{"compound": "a-HfO2 slab with 6.7 surface OH per nm²", "system": "reaction [C2H3O2]* + Hf(OtBu)4 → OtBu* + [C2H3O2]Hf(OtBu)3* (Hf(OtBu)4 = tetrakis(tert-butoxo)hafnium) at a full inhibitor layer of acetic acid (bound by AcOH + OH* → C2H3O2* + H2O; 6.7 per nm²), less one molecule per cell,, surface cell area 1.19 nm²", "method": "rev-vdW-DF2//r2SCAN+rVV10", "remark": "not checked against measurements; crowded by its periodic images; from a constrained structure, not a true saddle; one patch of a glass that a learned potential made; other bonds change too", "activation energy Ea referenced to the adsorbed state [eV]": 2.04}
{"compound": "otherwise H-saturated Si(110)", "system": "reaction Si2H6(g) → Si2H5* + H* (dissociative adsorption) at two top atoms that surface each other across a trough (bare Si and bare Si), 1.25 nm² supercell", "method": "rev-vdW-DF2//r2SCAN+rVV10", "remark": "r2SCAN+rVV10 missed its lab check on barriers; a barrierless path may exist", "Ea (relative to the adsorbed state) [eV]": 0.04, "ΔETS with reactants at infinite separation as reference [eV]": -0.23, "reverse barrier [eV]": 2.22, "energetic span of the reaction path (largest rise from any state to a later one) [eV]": 0.04}
{"compound": "α-cristobalite SiO2(101) with 4.9 F atoms per nm²", "system": "etch step (*O)2SiF2 + H(g) → (*O)SiHF2 + *O• (H• breaking the Si-O back bond, from the Si side; once the site has reacted with 1 HF), 1.63 nm² supercell", "method": "HSE06-D3(BJ)//r2SCAN+rVV10 with a ωB97M-V cluster correction", "remark": "r2SCAN+rVV10 missed its lab check on barriers; semilocal DFT tends to lower or remove radicals' barriers", "activation energy Ea, referenced to the adsorbed state [eV]": 2.68, "saddle-point energy relative to the separated reactants [eV]": 2.67, "barrier for the reverse step, starting from an intermediate [eV]": 0.87, "effective barrier, defined as the largest rise from any state to a later state [eV]": 2.82}
{"compound": "bare β-Si3N4(0001)", "system": "reaction Si2Cl6 → SiCl3* + SiCl3* (dissociative adsorption; SiCl3 = trichlorosilyl), 1.50 nm² cell", "method": "HSE06-D3(BJ)//r2SCAN+rVV10", "remark": "r2SCAN+rVV10 missed its lab check on barriers", "forward barrier from the adsorbed state [eV]": 1.96, "saddle-point energy relative to the reactant asymptote [eV]": -2.10}
{"compound": "Cl-covered Si(001)-(2×1) whose reaction site has one Ge atom directly underneath", "system": "reaction H2(g) + Cl* → H* + HCl(g) (exchange with a surface group; the two bonds swap partners) at a surface Si atom, 2.36 nm² supercell", "method": "ωB97M-V//r2SCAN+rVV10 with a CCSD(T) cluster correction", "remark": "not checked against measurements", "Ea (relative to the adsorbed state) [eV]": 2.19, "ΔETS with reactants at infinite separation as reference [eV]": 2.16, "reverse activation energy from the adsorbed products [eV]": 1.59}
{"compound": "0.25 ML O(hcp)/Ru(0001) in the (2×2) phase", "system": "reaction Ru(EtCp)2 → C14H17Ru* + H* (by C-H scission, with the H going to the surface's O; Ru(EtCp)2 = bis(ethylcyclopentadienyl)ruthenium), surface cell area 1.01 nm²", "method": "rev-vdW-DF2//r2SCAN+rVV10", "remark": "r2SCAN+rVV10 missed its lab check on barriers; a higher saddle may lie on the way; crowded by its periodic images; the saddle covers only part of the step", "activation energy Ea referenced to the adsorbed state [eV]": 0.63}
{"compound": "a-Al2O3 slab with 7.2 surface OH per nm²", "system": "reaction O-[C4H12NSi]* + Mo(NtBu)2(NMe2)2 → O-Mo(NtBu)2(NMe2)* + [C4H12NSi]NMe2 (Mo(NtBu)2(NMe2)2 = bis(tert-butylimido)bis(dimethylamido)molybdenum) at a full inhibitor layer of bis(dimethylamino)dimethylsilane (bound by SiMe2(NMe2)2 + H* → SiC4H12N* + C2H7N; 1.8 per nm²), less one molecule per cell,, surface cell area 1.11 nm²", "method": "HSE06-D3(BJ)//r2SCAN+rVV10", "remark": "not checked against measurements; an unconfirmed saddle; crowded by its periodic images; one patch of a glass that a learned potential made; other bonds change too; the slab has a lower form", "activation energy Ea referenced to the adsorbed state [eV]": 1.81}
{"compound": "clean TiN (100) facet", "system": "reaction [CH3O]* + Ru(EtCp)(dmpd) → dmpd* + [CH3O]Ru(EtCp) (Ru(EtCp)(dmpd) = (2,4-dimethylpentadienyl)(ethylcyclopentadienyl)ruthenium) at a full inhibitor layer of trimethoxy(propyl)silane (bound by Si(nPr)(OMe)3 → SiC5H13O2* + CH3O*; 1.7 per nm²), surface cell area 1.78 nm²", "method": "optB88-vdW//r2SCAN+rVV10", "remark": "not checked against measurements; from a constrained structure, not a true saddle; its electronic state is in doubt", "activation energy Ea referenced to the adsorbed state [eV]": 5.16}